crystal & space group & system & method & remark & association energy (($\mathrm{N_{O}}$-$\mathrm{Y_{Hf}}$)$^{+1}$ formed from $\mathrm{N_{O}}^{+2}$ + $\mathrm{Y_{Hf}}^{-1}$, energy cost of separating the pair) [eV] \\
\hline
monoclinic HfO2 & P21/c & N on O's site next to Y on Hf's site & hybrid DFT (HSE06) & the host may rearrange around N_O–Y_Hf(+1) & 0.56 \\